Simulation summary

Crystal & Space group & Theory & Remark & Highest optical phonon frequency at Γ [cm-1] \\
\hline
Hf6NiSb2 & P-62m, No. 189 & PET-OMat-S (machine-learned potential) & without LO-TO splitting & 207 \\